Computed values

r2SCAN shifted to the HSE06 gap predicts that BaGaF5 (C2/c, no. 15) has an onset of direct absorption at 1 per μm of 8.71 eV, a computed onset above band gap of 0.39 eV, an onset of direct absorption at 10 per μm of 9.30 eV, a direct absorption at 589 nm of 0.00 per μm and an efficiency of an ideal solar cell 0.5 μm thick by direct absorption of 0.0 %.
r2SCAN+U shifted to the HSE06 gap gives Cs2UBr4F2 (C2/m, no. 12) an onset of direct absorption at 1 per μm of 4.77 eV, a computed onset above band gap of 1.30 eV, an onset of direct absorption at 10 per μm of 5.36 eV, a direct absorption at 589 nm of 0.00 per μm and an efficiency of an ideal solar cell 0.5 μm thick by direct absorption of 0.0 %.
r2SCAN+rVV10 shifted to the HSE06 gap predicts that CaHCl2 (C2/m, no. 12) has an onset of direct absorption at 1 per μm of 7.51 eV, a computed onset above band gap of 0.37 eV, an onset of direct absorption at 10 per μm of 7.77 eV, a direct absorption at 589 nm of 0.00 per μm and an efficiency of an ideal solar cell 0.5 μm thick by direct absorption of 0.0 %.
r2SCAN shifted to the HSE06 gap gives Ca3GaN3 (Cmce, no. 64) an onset of direct absorption at 1 per μm of 3.55 eV, a computed onset above band gap of 0.20 eV, an onset of direct absorption at 10 per μm of 3.97 eV, a direct absorption at 589 nm of 0.00 per μm and an efficiency of an ideal solar cell 0.5 μm thick by direct absorption of 1.1 %.
r2SCAN shifted to the HSE06 gap predicts that DyScO2Se (P2_1/m, no. 11) (remark: 4f levels left out) has an onset of direct absorption at 1 per μm of 3.81 eV, a computed onset above band gap of 0.57 eV, an onset of direct absorption at 10 per μm of 4.33 eV, a direct absorption at 589 nm of 0.00 per μm and an efficiency of an ideal solar cell 0.5 μm thick by direct absorption of 0.2 %.
r2SCAN+rVV10 shifted to the HSE06 gap gives KAg2PuCl6 (R-3) an onset of direct absorption at 1 per μm of 4.93 eV, a computed onset above band gap of 1.41 eV, an onset of direct absorption at 10 per μm of 4.98 eV, a direct absorption at 589 nm of 0.00 per μm and an efficiency of an ideal solar cell 0.5 μm thick by direct absorption of 0.3 %.
r2SCAN shifted to the HSE06 gap gives K2CaCr2O8·2H2O (P-1, no. 2) an onset of direct absorption at 1 per μm of 4.55 eV, a computed onset above band gap of 0.05 eV, an onset of direct absorption at 10 per μm of 4.61 eV, a direct absorption at 589 nm of 0.00 per μm and an efficiency of an ideal solar cell 0.5 μm thick by direct absorption of 0.0 %.
r2SCAN shifted to the HSE06 gap predicts that Mg2SeS (R-3m, no. 166) has an onset of direct absorption at 1 per μm of 3.92 eV, a computed onset above band gap of 1.03 eV, an onset of direct absorption at 10 per μm of 5.04 eV, a direct absorption at 589 nm of 0.00 per μm and an efficiency of an ideal solar cell 0.5 μm thick by direct absorption of 0.1 %.